Within HSE06, the (010) surface of RbHS (P21/m) (5.0 Å film) is found to have a valence band maximum below the vacuum level of 5.44 eV.
The (100) surface of Sc5Si2Te2 (Cmce) (14.2 Å film) was studied in PBEsol, where its D(E) averaged from about 0.2 eV below to about 0.2 eV above EF equals 1.046 states/eV per atom.
A (010)-oriented surface of WAs2 (No. 12) (8.2 Å film) was studied in r2SCAN, where its surface formation energy equals 1.43 J m⁻².
A (0001) film of Pt2Cu (about 13 Å thick) was studied in HSE06 (remark: doubtful), where its D(E) averaged from about 0.2 eV below to about 0.2 eV above EF equals 0.611 states/eV per atom.
Within r2SCAN, Cs6Na2Pb7Sb (No. 1) (far pair) is found to have a d_min(Sb–Sb) of 5.807 Å.
A neutral F interstitial in Cs3NbO8 (I-42m) (24-atom cell) was studied in PBEsol, where its net spin magnetization integrated over the cell equals 1 μ_B and its maximum site-projected spin moment equals 0.199 μ_B.
Within rVV10, a neutral Sn-on-S antisite (site 1 of 8) in ZrTi2SnS8 (P3m1) (36-atom cell) (remark: doubtful: the moment doesn't fit the electron count, so bands are partly filled on this k-mesh) is found to have a net spin magnetization integrated over the cell of 3.886 μ_B and a maximum site-projected spin moment of 0.535 μ_B.
Within PBEsol, the (100) surface of CoPd3Ni4 (I4/mmm) (7.4 Å film) is found to have a surface formation energy of 2.20 J m⁻².
UNI (No. 129) was studied in r²SCAN+D3(BJ) (remark: doubtful), where its D(E) averaged from about 0.2 eV below to about 0.2 eV above EF equals 0.559 states/eV per atom and its electron spin polarization in an energy window around EF equals 100 %.
Bi2PoSe2 (No. 160) was studied in PET-MAD-S 1.6+D3(BJ) (machine-learned potential), where its lowest optical-branch frequency at the BZ center (negative for an imaginary mode) equals 34.67 cm-1.
The (110) surface of Mg3PdZn (C2/m) (8.7 Å film) was studied in PET-OMat-S (machine-learned potential), where its surface formation energy equals 0.76 J m⁻².
Within HSE06, a (100)-oriented surface of ordered Si0.5Ge0.25Sn0.25 (No. 42) (12.1 Å film, hydrogen-capped) is found to have a valence band maximum below the vacuum level of 4.75 eV.
Within PBEsol, ScAl2B3N6 (No. 8) is found to have a formation energy per atom of -1.05 eV per atom.
CsKOs2F12 (No. 166) was studied in r²SCANh, where its maximum site-projected spin moment equals 2.336 μ_B and its optical transition energy (median) equals 10.76 eV.
The (110) surface of In2PSb (Amm2) (3.6 Å film) was studied in HSE06, where its computed band gap Eg equals 0.00 eV.
PbGeSn4S4TeSe (No. 8) was studied in OFR2 (remark: doubtful: it includes the strain energy of another functional's geometry), where its ΔE_mix vs. Cm Pb2Sn4S4TeSe and Cm Ge2Sn4S4TeSe equals 7.998 meV atom⁻¹.